First-principles data

Compound; Case; Theory; Remark; Result
monoanion [As(C4H3O6)(OH)3]⁻ in water solution; "octahedral, singlet, ligand bound by 2 alcohol O and 1 carboxyl O, protonated at carboxyl O; ligand, in any protonation state: L-tartrate"; ωB97M-V/SMD//B3LYP-D4 with no outer waters; -; "HOMO energy -9.742 eV; LUMO energy (may be a diffuse state) 0.674 eV; continuum solvation energy -268.6 kJ/mol; dipole moment (about the center of mass) 9.42 D"
dissociation step *Zn(C2H5)2 → *Zn(C2H5) + *C2H5 on the (0001) facet of Co; -; harmonic transition-state theory on rev-vdW-DF2; "this method missed its lab check on barriers; it probably has a faster way to split; no saddle, as the path falls straight to the products; a reactant or product has no intact minimum"; log10 of the backward rate constant in s⁻¹ (300 °C, per site at unit coverages) 6.0
Sn in place of one Si atom 1.9 Å below the Co/Si-terminated CoSi2(110) surface; -; rev-vdW-DF2; -; "height of Sn above the clean surface's top atoms -1.76 Å; displacement of Sn from the lattice site 0.12 Å; distance from Sn to the nearest Co 2.45 Å; distance from Sn to the nearest Si 2.71 Å; Bader charge of Sn 0.52 e; largest displacement of a host atom 0.26 Å"
MeSO3H adsorbed on amorphous Si2N2O with 1.7 NH2, 3.4 OH and 3.4 NH per nm²; undissociated, 0.85 molecules/nm²; HSE06-D3//r2SCAN+rVV10; "not checked against measurements; one small patch, and a learned potential made the glass; the surface is metastable, as it has a lower form; at best metastable, as a reacted form is lower in r2SCAN+rVV10"; adsorption energy (negative if bound) -1.20 eV
am-Ga2O3; "O atom (bonded to 3 Ga; to 4 Ga without the defect; 3.44 Å from the defect) at an O vacancy (charge 0; the missing O was bonded to 3 Ga; nearest metals Ga at 1.5 Å, Ga at 1.6 Å, Ga at 2.2 Å, Ga at 3.4 Å and Ga at 3.5 Å)"; r²SCAN; "not checked against measurements; a learned potential made the glass; with the core hole its sign may differ"; "initial-state O 1s binding-energy shift (relative to its element's mean in the defect-free film) -0.57 eV; initial-state O 1s binding-energy shift (relative to the same atom without the defect) -0.25 eV"
β-ZrF4 (-111) facet; reaction Zr* + 4 F* + 2 HCl(g) → Zr vacancy + ZrF2Cl2(g) + 2 HF(g) at a top Zr atom (originally bonded to 6 F), surface area of 1.80 nm² per cell; rev-vdW-DF2//r2SCAN+rVV10; r2SCAN+rVV10 missed its lab check on which materials etch; overall reaction energy per atom removed 2.48 eV
polar orthorhombic (Pca21) ZrO2 with Mg on 3.12% of the cation sites and compensating vacancies on 1.56% of the O sites; uniform switching with polar-spacer interchange, (111) film, ε_biax = +1%, one quasirandom Zr31MgO63 cell; r2SCAN+rVV10; -; "mean travel of the anions relative to the cations 0.524 Å; effective charge of an anion over its travel -1.97 e"
SiO2 (amorphous, Si-CH3 coverage 4.1 nm⁻²); etch step (*O)2Si(CH3)2 + HF(g) + NH3(g) → (*O)2SiF(CH3) + CH4(g) + NH3(g) (HF replacing CH3, with NH3 as the proton's relay), at the Si atom initially bonded to two O (1.64, 1.65 Å) and two C (1.84, 1.85 Å), 1.84 Å bond cleaved, 1.45 nm² surface cell; transition-state theory on HSE06-D3(BJ)//r2SCAN+rVV10 with a ωB97M-V cluster correction; "r2SCAN+rVV10 missed its lab check on barriers; a higher saddle may lie on the way; may include the release of crowding strain; one patch of a glass that a learned potential made; one site of one small amorphous model"; "log10 of the rate constant of crossing the barrier in s⁻¹ (from the adsorbed state, 25 °C) -14.5; log10 of the rate constant of crossing the barrier in s⁻¹ (from the adsorbed state, 250 °C) -3.6; log10 of the rate constant of crossing the barrier in s⁻¹ (from the adsorbed state, 600 °C) 2.2"
[In(C2H3N3)2(H2O)4]3+ in water; "octahedral, singlet, ligand bound by 2 ring N, protonated at ring N ×2; ligand, in any protonation state: 1,2,4-triazole"; B3LYP-D4/C-PCM with 12 explicit outer waters; -; "mean bond length from In to the ligand's ring N 2.221 Å; mean bond length from In to water 2.216 Å; number of hydrogen bonds donated to the outer waters 9; number of hydrogen bonds accepted from the outer waters 4"
anatase TiO2 with 1 Mg_Ti + 1 Mg_i per 16 f.u.; lowest-energy configuration found, zero stress, space group Pmm2, ideal anatase axes a ≤ b; PBEsol on r2SCAN+rVV10 geometries; not checked against measurements; "mean Born effective charge of O along a -3.14 e; mean Born effective charge of O along b -3.06 e; mean Born effective charge of O along c -2.74 e"
adsorbate-free Rh(111); reaction BCl3 → BCl2* + Cl* (dissociative adsorption), A = 0.99 nm² per surface cell; transition-state theory on r2SCAN+rVV10; "this method missed its lab check on barriers; r2SCAN+rVV10's magnetism here may be an artefact"; log10 of the rate constant of crossing the barrier in s⁻¹ (from the adsorbed state, 100 °C) 11.9
tetragonal PdBi2; structure optimized with r2SCAN; r2SCAN+SOC + Boltzmann transport with a constant mean free path; "the same calculation in r2SCAN missed its lab check; without dispersion, so weakly bound layers or chains may lie too far apart; the lattice has imaginary phonons at 295 K in one or more functionals"; "apparent carrier density from the size of the mean Hall coefficient at 295 K 1.16 ×10²² cm⁻³; Hall mobility at 295 K per nm of mean free path 3.44 cm²/(V s)"